{"formula": "Pt10Sc2SiGe", "sg": "I4/mmm", "xc": "DFT-HSE06", "remark": "doubtful: it includes the strain energy of another functional's geometry", "energy of mixing ΔE_mix (reference states: ScPt5Si and ScPt5Ge, both in space group P4/mmm) [meV per atom]": 3.655}